Simulation summary

At the r2SCAN meta-GGA level, the As-Ge pair (As$_{\mathrm{Si}}$–Ge$_{\mathrm{Si}}$) in 4H-SiC (P6$_{3}$mc) (4H polytype, charge +1, on the Si site with 4 C at 1.88 to 1.89 Å and the Si site with 4 C at 1.89 to 1.90 Å, atom: As with 4 C at 1.91 to 1.92 Å, part of the defect) shows a net Bader charge on As in the ground state of 1.35 e.
At the r2SCAN meta-GGA level, As on Te's site next to P on Te's site in zinc-blende CdTe (F-43m) (charge +2, atom: As with 1 P at 2.34 Å, 2 Cd at 2.65 to 2.85 Å and 1 Te at 2.71 Å, part of the defect) shows a net Bader charge on As in the ground state of -0.21 e.
According to r2SCAN meta-GGA, the Se-H pair (Se$_{\mathrm{As}}$–H$_{\mathrm{i}}$) in zincblende GaAs (F-43m) (charge 0, atom: As with 4 Ga at 2.42 to 2.46 Å, 3.0 Å from the defect) has a net Bader charge on As in the ground state of -0.67 e and an As Bader charge variation ΔQ with respect to the perfect lattice of 0.00 e.
According to r2SCAN meta-GGA, the Sn-H pair (Sn$_{\mathrm{In}}$–H$_{\mathrm{i}}$) in CuAu-I ordered GaInAs$_{2}$ (In and Ga in alternate (001) planes (the real alloy is mostly random), charge 0, atom: As with 2 Ga at 2.48 to 2.50 Å, 1 Sn at 2.61 Å and 1 In at 2.64 Å, 2.6 Å from the defect) has a net Bader charge on As in the ground state of -0.67 e and an As Bader charge variation ΔQ with respect to the perfect lattice of 0.02 e.
At the r2SCAN meta-GGA level, Al on As's site in zinc-blende AlAs (F-43m) (charge +4, atom: As with 5 Al at 2.47 to 2.64 Å, 2.6 Å from the defect) shows a net Bader charge on As in the ground state of -2.08 e and an As Bader charge variation ΔQ with respect to the perfect lattice of -0.09 e.